First-principles data

## NbGa (Cmmm, No. 65)
r²SCAN results
ρ(300 K): 16.1 μΩ·cm

## AuCuIn₄ (I422, No. 97)
r²SCAN results
ρ(300 K): 11.4 μΩ·cm

## TaOs₃ (Pm3̄m, No. 221)
PBEsol results
ρ(300 K): 15.8 μΩ·cm

## IrRh₂ (Immm, No. 71)
PBEsol results
ρ(300 K): 6.1 μΩ·cm

## Ti₃C₂ (C2/m, No. 12)
r²SCAN results
ρ(300 K): 18.0 μΩ·cm

## TaZr₂C₃ (P4/nmm, No. 129)
r²SCAN results
ρ(300 K): 44.4 μΩ·cm

## Hf₂ZrN₂ (R3̄m, No. 166)
r²SCAN results
ρ(300 K): 32.8 μΩ·cm

## Ti₂SiSb₃ (P4̄m2, No. 115)
r²SCAN results
ρ(300 K): 38.9 μΩ·cm

## CoInSb (F-43m)
PBEsol results
ρ(300 K): 17.4 μΩ·cm

## Ti₃Ag₂Ga (P4/mmm, No. 123)
r²SCAN results
ρ(300 K): 31.6 μΩ·cm

## MgZr₃ (I4/mmm, No. 139)
r²SCAN results
ρ(300 K): 67.3 μΩ·cm

## LiRuIn₂ (Fm3̄m, No. 225)
r²SCAN results
ρ(300 K): 11.3 μΩ·cm

## Mg₂Sc₆BO (Fm3̄m, No. 225)
PBEsol results
remark: doubtful
ρ(300 K): 225.0 μΩ·cm

## Ta2GeSi3 (Cm), on the lattice of W2GeSi3
r²SCAN results
ρ(300 K): 8.4 μΩ·cm
measured: unstrained TaGe0.5Si1.5 (alloy, P6222): resistivity = 73 μΩ cm (298 K)

## TaTiCN (Imm2, No. 44)
PBEsol results
ρ(300 K): 82.8 μΩ·cm

## HfTa₂Al₄ (I4/mmm, No. 139)
PBEsol results
ρ(300 K): 42.2 μΩ·cm

## ScTiAuGa (P4mm, No. 99), constrained to the ScTiIrGa lattice
r²SCAN results
ρ(300 K): 41.4 μΩ·cm

## CoGeSi (F4̄3m, No. 216)
PBEsol results
ρ(300 K): 16.1 μΩ·cm

## V6IrCo (Pm-3)
r²SCAN results
ρ(300 K): 23.6 μΩ·cm

## YScCd (I4mm, No. 107)
PBEsol results
remark: doubtful
ρ(300 K): 133.5 μΩ·cm

## HfMoNi₆ (P6̄m2, No. 187)
r²SCAN results
ρ(300 K): 29.4 μΩ·cm

## NbRh₂Pt (P4/mmm, No. 123)
r²SCAN results
ρ(300 K): 17.8 μΩ·cm

## BaAl₂H₂ (P3̄m1, No. 164)
PBEsol results
remark: doubtful
ρ(300 K): 27.0 μΩ·cm

## Mo (Im-3m), +0.5% uniaxial strain along [110]
PBEsol results
ρ(300 K): 5.3 μΩ·cm
measured: unstrained Mo (Im-3m): resistivity = 5.2 μΩ cm (293 K)

## CaPdLiZn (R3m)
PBEsol results
ρ(300 K): 20.3 μΩ·cm

## HfCuAl (P4/nmm, No. 129)
PBEsol results
ρ(300 K): 29.4 μΩ·cm

## Y₃RuAl₃Si₂ (P6̄2m, No. 189)
r²SCAN results
remark: doubtful
ρ(300 K): 55.9 μΩ·cm

## Ti4TaIr3 (I4/mmm)
r²SCAN results
ρ(300 K): 31.4 μΩ·cm

## TaMoAs₂ (Imm2, No. 44), +1% equibiaxial strain in (100)
r²SCAN results
ρ(300 K): 27.7 μΩ·cm

## La2AuZnSi2 (P-6m2)
r²SCAN results
ρ(300 K): 111.2 μΩ·cm

## MgScPtZn (F-43m)
r²SCAN results
ρ(300 K): 15.3 μΩ·cm

## NbMoCu₂Al₄ (P4̄m2, No. 115)
PBEsol results
ρ(300 K): 47.9 μΩ·cm